Simulation summary

Compound; Symmetry; Case; Method; Remark; Near-Fermi-level density of states (DOS, window half-width ≈ 0.4 eV) [states/eV per atom]
Al5Co6Ga; Cmmm, No. 65; neutral Ga(Al) (site 3 of 3), 36-atom cell; HSE; doubtful: the average over energy may be far from the value at the Fermi level itself, and can even change the other way; 0.273
Mg7P2Sc7Se12; P1, No. 1; far pair; HSE; -; 0.405
Al4Ir3; R-3m, No. 166; -; AM05; -; 0.398
C2CuNZr4; R-3m, No. 166; neutral C(N), 32-atom cell; r2SCAN+SOC; -; 0.434
ScPt2Ag; I4/mmm; neutral Sc vacancy, 32-atom cell; HSE; -; 0.279
Hf5Si3; P63/mcm, No. 193; -; r2SCAN-L; -; 0.487
Cu2Pd5Sb; Fmmm, No. 69; -; mBEEF; -; 0.511
La3Pt4Ga4; C2/m; -; optB88-vdW; -; 0.505